formula & space group & system & experiment & functional & remark & result \\
\hline
tetragonal IrPdSi & P4/nmm, no. 129 & - & - & DFT (LDA) & - & electronic DOS in a window of about ±0.2 eV centered on the Fermi energy 0.670 states/eV per atom \\
trigonal ordered Zn$_{0.5}$Hg$_{0.5}$Se$_{0.5}$Te$_{0.5}$ & P3m1, no. 156 & - & - & PET-MAD-S 1.6 (machine-learned potential) & without LO-TO splitting & highest optical phonon frequency at Γ 223 1/cm \\
cubic Ba$_{2}$LaSbO$_{6}$ & Fm-3m, no. 225 & on the lattice of Ba2TbSbO6 & - & DFT-PBEsol & - & average nearest-neighbor distance ⟨d$_{NN}$⟩ 2.194 angstrom; La-site bond length averaged over the 6 nearest neighbours 2.257 angstrom \\
Ge3Si2C & Cm & at 12 GPa & - & GFN1-xTB (tight binding) & - & electronic DOS in a window of about ±0.2 eV centered on the Fermi energy 0.055 states/eV per atom \\
trigonal VCrP & P-31m, no. 162 & - & - & DFT-PBEsol & - & electronic DOS in a window of about ±0.4 eV centered on the Fermi energy 0.652 states/eV per atom; Hill-averaged shear modulus G$_{H}$ 50.13 GPa; E$_{VRH}$ 132.4 GPa; C$_{11}$ 163.6 GPa; C$_{12}$ 74.62 GPa; C$_{13}$ 109.0 GPa \\
trigonal Sc$_{2}$CuInO$_{5}$ & P3m1, no. 156 & - & - & DFT (LDA) & doubtful: it includes the strain energy of another functional's geometry & heat of formation -2.61 eV/atom \\
orthorhombic PbSi$_{2}$Ge$_{3}$ & C222, no. 21 & - & - & PET-MAD-S 1.6 (machine-learned potential) & - & heat of formation 0.14 eV/atom \\
triclinic KPH & P1, no. 1 & +1.5% uniaxial strain along [100] & - & DFT-r2SCAN & doubtful: this method may have relaxed the cell to another structure than the given one & effective mass of electrons 0.52 m_0 \\
hexagonal ZnSe & P6$_{3}$mc, no. 186 & -1.6% uniaxial strain along [11-20] & unstrained ZnSe (zincblende, F-43m): static permittivity = 9.2 & DFT-PBEsol & doubtful & ε$_{s}$ 10.2 \\
trigonal GaAl$_{2}$As$_{3}$ & P3m1, no. 156 & - & - & DFT-PBEsol & - & direction-averaged hole mass m$_{h}$ (harmonic mean) 0.181 m_0 \\
rhombohedral ReB$_{3}$ & R-3m, no. 166 & -3% biaxial strain in the (0001) plane & - & DFT-r2SCAN & - & electronic DOS in a window of about ±0.2 eV centered on the Fermi energy 0.258 states/eV per atom; avg. in-plane stress (+ = tension) -18.37 GPa \\
Mn6GaGe & P4/mmm & +2% biaxial strain in the (100) plane & - & DFT-PBEsol & - & magnetic moment 0.29 Bohr magnetons per atom \\